mercury phosphide HgP₂ (P6₃/mmc) | HSE | computed electronic band gap 0.26 eV
Mn-Pd compound Mn₃Pd₇ (C2/m), (100) face, 6.8 Å film | HSE (remark: not the ground state) | computed electronic band gap 0.00 eV
cobalt phosphosulfide (CoPS) (P2₁/c), (010) face, 5.3 Å film | r²SCAN+rVV10 | computed electronic band gap 0.30 eV [measured: bulk CoPS (pyrite-type derivative, tetragonal): band gap 0.4 eV (298 K)]
Nb-Pd compound Nb₂Pd (I4/mcm) | OFR2 | computed electronic band gap 0.00 eV